Computed values

When In grain-boundary diffusion in the Σ = 11 (113)[1-10] symmetric tilt GB of FCC Ir is calculated with DFT (PBEsol) (remark: the same calculation in r2SCAN missed its lab check), the In_Ir–V_Ir pair migration barrier along [1-10] is 2.19 eV and the In_Ir–V_Ir pair migration barrier along [33-2] is 3.18 eV.